compound  space group  system  theory  result  experimental value
cubic GaAs(110)  -  6.1 Å film  HSE06@PBE  calculated band gap E_g 0.96 eV  bulk GaAs (F-43m): band gap = 1.42 eV (300 K, bulk)
Ga4Al2P5N  C2  neutral Ga self-interstitial, 36-atom cell  r²SCAN  calculated largest spacing between adjacent energy levels near the Fermi level 0.363 eV; calculated E_gap (HOMO-LUMO) 0.000 eV  -